Simulation summary

- Ni₃Si (Pm-3m, no. 221), helium trapped by the nickel vacancy, He next to 8 Ni and 4 Si: r²SCAN shortest He-Ni distance 2.45 Å, shortest He-Si distance 2.51 Å, distance of He from the nearest ideal Ni site (a vacated one) 0.00 Å